| formula | space group | case | functional | remark | result | measured |
|---|---|---|---|---|---|---|
| orthorhombic TiZrCa2O6 | Amm2 | - | DFT (PBE) | without LO-TO splitting | highest-frequency Γ mode without LO–TO splitting 795 cm^-1 | - |
| orthorhombic CuLiS2 | Pnnm | - | DFT (PBEsol) | - | atomic volume 16.0 Å3/atom | - |
| monoclinic MgSiO3 | C2/m | +3% biaxial strain in the (100) plane | DFT (LDA) | - | lowest Γ-point phonon frequency excluding acoustic modes (imaginary reported as negative) 159.6 cm^-1 | - |
| hexagonal PtMo | P-6m2 | -1% biaxial strain in the (0001) plane | DFT (LDA) | - | density of states N(E) averaged over approximately EF ± 0.2 eV 0.748 states/eV per atom; mean Fermi speed 5.804 10⁵ m/s | - |
| trigonal InSc2Y3N6 | P3m1 | - | PW91 | doubtful: it includes the strain energy of another functional's geometry | formation energy -1.68 eV/atom | - |
| cubic BiCo2Ti | Fm-3m | - | DFT (LDA) | doubtful | formation energy -0.02 eV/atom | - |
| cubic CoFePb2O6 | Fm-3m | - | DFT (LDA) | - | spin polarization near EF -13.39 %; maximum local spin moment 2.357 μB | - |
| Ga6TeSe2S3 | - | isolated sheet, +1.6% uniaxial strain along a shortest lattice vector | optB88-vdW | doubtful | VBM depth below vacuum 5.99 eV | - |
| MgZn | P-6m2 | - | PET-MAD-S 1.6 (machine-learned potential) | without LO-TO splitting | highest-frequency Γ mode without LO–TO splitting 259 cm^-1 | - |
| tetragonal AlLa6Mg | P4/mmm | +3% uniaxial strain along [001] | DFT (PBEsol) | - | a 4.906 angstrom; length of lattice vector c 10.20 angstrom; calculated density 5.986 g/cm³; average nearest-neighbor distance 3.469 angstrom; minimum first-shell coordination distance d_min of Mg 3.469 angstrom; longest Mg bond length in the first coordination shell 3.607 angstrom | - |
| monoclinic AgO | - | - | DFT (PBE) | - | a 5.678 angstrom; lattice parameter b 3.755 angstrom; length of lattice vector c 5.582 angstrom; calculated density 7.185 g/cm³; average nearest-neighbor distance 2.073 angstrom; angle between the a and c axes of the conventional cell 105.8 degrees | density 7.44 g/cm³ (293 K) |
| Mo3S4Se2 | - | isolated sheet | DFT (PBEsol) | doubtful | electron affinity 3.74 eV | - |
| Nb5C2N3 | R-3m | - | SevenNet-l3i5 (machine-learned potential) | - | atomic volume 11.2 Å3/atom | - |
| C5Si | P3m1 | -1.5% biaxial strain in the (0001) plane | GW (G0W0 from PBE) | - | calculated band gap Eg 1.68 eV | - |
| monoclinic VTiO4 | Cm | - | DFT (LDA) | - | maximum local spin moment 0.954 μB | - |
| cubic GaBiO3 | - | - | optB88-vdW | doubtful | hole effective mass (harmonic mean over directions) 1.450 m₀ | - |
| trigonal RuMo3CN3 | P3m1 | - | DFT (PBEsol) | - | a 2.849 angstrom; length of lattice vector c 11.28 angstrom; calculated density 9.275 g/cm³; average nearest-neighbor distance 2.100 angstrom | - |
| trigonal VNb2N3 | P-3m1 | at 3 GPa | DFT (PBEsol) | - | density of states N(E) averaged over approximately EF ± 0.2 eV 0.592 states/eV per atom | - |
| AgCs2SbCl6 double perovskite | Fm-3m | +2% biaxial strain in the (110) plane | DFT (LDA) | - | hole effective mass (harmonic mean over directions) 0.342 m₀ | - |
| cubic Co2Si | Fm-3m | spins alternating (111) planes | DFT (PBE) | - | maximum local spin moment 0.000 μB; E − E(FM start) 2.11 meV per Co atom | - |
| SnAs | R3m | on the lattice of BiAs | DFT (PBE) | - | density of states N(E) averaged over approximately EF ± 0.2 eV 0.449 states/eV per atom; mean Fermi speed 10.53 10⁵ m/s | - |
| rhombohedral Al4C3 | - | -0.8% biaxial strain in the (0001) plane | PBE+D3 | - | average electron effective mass 0.34 m₀ | - |
| GeTaCSn | P3m1 | at 6 GPa | DFT (PBEsol) | - | density of states N(E) averaged over approximately EF ± 0.2 eV 0.636 states/eV per atom | - |
| tetragonal Mn6Sr3Si2 | I-42m | - | DFT (PBE) | - | formation energy 0.15 eV/atom | - |
| Ga4InN5 | R-3m | - | PET-OMat-S (machine-learned potential) | - | bulk modulus 189 GPa | - |
| cubic Al3YN4 | Pm-3m | - | DFT (r2SCAN) | - | Hill shear modulus 171.9 GPa; E_VRH 408.6 GPa; elastic stiffness c11 387.0 GPa; elastic stiffness c12 134.8 GPa; elastic stiffness c44 211.5 GPa | - |
| L12 NiAu3 | - | at 8 GPa | DFT (PBEsol) | without LO-TO splitting | highest-frequency Γ mode without LO–TO splitting 197 cm^-1 | - |
| cubic NbHf3C4 | Pm-3m | - | DFT (r2SCAN) | - | formation energy -1.04 eV/atom | - |
| InAlPBi | R3m | -1.5% biaxial strain in the (0001) plane | DFT (PBE) | - | calculated band gap Eg 0.00 eV | - |
| trigonal GaIn5N6 | P3m1 | +1% uniaxial strain along [0001] | DFT (PBE) | - | a 3.515 angstrom; length of lattice vector c 17.34 angstrom; calculated density 6.516 g/cm³; average nearest-neighbor distance 2.129 angstrom; minimum first-shell coordination distance d_min of In 2.163 angstrom; longest In bond length in the first coordination shell 2.215 angstrom | - |
| hexagonal ordered Si0.5Ge0.5 | P6_3/mmc | - | PET-OMAD-S (machine-learned potential) | - | lowest Γ-point phonon frequency excluding acoustic modes (imaginary reported as negative) 103.1 cm^-1 | - |
| CdMnS2 | C2/m | +3% biaxial strain in the (001) plane | DFT (PBE) | - | a 6.721 angstrom; lattice parameter b 3.863 angstrom; length of lattice vector c 6.140 angstrom; calculated density 4.822 g/cm³; average nearest-neighbor distance 2.669 angstrom; minimum first-shell coordination distance d_min of Cd 2.775 angstrom | - |